diamond cubic silicon (space group Fd-3m), Be_i center, μ_tot(q = +1) = 1 μB, μ_tot(q = 0) = 0 μB, q = 0 in a metastable atomic configuration
functional: HSE06
configuration-coordinate difference ΔQ between the q = +1 and q = 0 equilibrium geometries: 0.79 amu^½ Å
peak atomic displacement for the +1/0 charge-state pair: 0.04 Å

quartz (silica) (space group P3221), H_i–Ga_Si, total spin moment of 0 μB in the 0 charge state and 1 μB in the -1 charge state
functional: HSE06
remark: it has rearranged away from the named sites; one charge is never the lowest (negative U)
configuration-coordinate difference ΔQ between the q = 0 and q = -1 equilibrium geometries: 8.75 amu^½ Å
peak atomic displacement for the 0/-1 charge-state pair: 0.87 Å

beta-silicon nitride (space group P63/m), Sb_N center, N site with 3 Si ligands, mean bond length 1.74 Å, net spin moment 0 μB when the charge is +4 and 1 μB when it is +3
functional: DD-r2SCAN
remark: it has rearranged away from the named sites; an unsure charge correction
configuration-coordinate difference ΔQ between the q = +4 and q = +3 equilibrium geometries: 2.48 amu^½ Å
peak atomic displacement for the +4/+3 charge-state pair: 0.19 Å

β-gallium oxide (space group C2/m), Ag_Ga center, Ga site with 6 O ligands, mean bond length 2.00 Å, net spin moment 0 μB when the charge is +2 and 1 μB when it is +1
functional: HISS
configuration-coordinate difference ΔQ between the q = +2 and q = +1 equilibrium geometries: 2.15 amu^½ Å
peak atomic displacement for the +2/+1 charge-state pair: 0.23 Å

monoclinic hafnium oxide (space group P21/c), Ir_i center, μ_tot(q = 0) = 1 μB, μ_tot(q = -1) = 0 μB, q = 0 in a metastable atomic configuration
functional: HISS
remark: one charge is never the lowest (negative U)
configuration-coordinate difference ΔQ between the q = 0 and q = -1 equilibrium geometries: 2.90 amu^½ Å
peak atomic displacement for the 0/-1 charge-state pair: 0.16 Å

monoclinic zirconia, Li_Zr center, total spin moment of 0 μB in the -1 charge state and 1 μB in the -2 charge state
functional: HISS
remark: one charge is never the lowest (negative U)
configuration-coordinate difference ΔQ between the q = -1 and q = -2 equilibrium geometries: 6.14 amu^½ Å
peak atomic displacement for the -1/-2 charge-state pair: 0.85 Å

IGZO (space group P2/m), Cr_Ga center, ordered cations, spin moment of 1 μB in the +2 charge state and 2 μB in the +1 charge state
functional: r2SCAN
configuration-coordinate difference ΔQ between the q = +2 and q = +1 equilibrium geometries: 2.24 amu^½ Å
peak atomic displacement for the +2/+1 charge-state pair: 0.15 Å

an O vacancy near the interface of amorphous Al2O3 on amorphous In3GaZn2O8, 6.8 Å into the amorphous In3GaZn2O8 from interface 1, at a site bonded to 1 Ga + 1 In + 2 Zn
functional: HSE06
remark: one site in one model; one charge is only metastable; the glass itself may hold the carrier; includes a wider rearrangement of the stack; not converged with the cell's size; an unsure charge correction; a lower structure may be missing; this method missed its lab check; includes rebonding
configuration-coordinate difference ΔQ between the +2 and 0 charge states: 21.1 amu^½ Å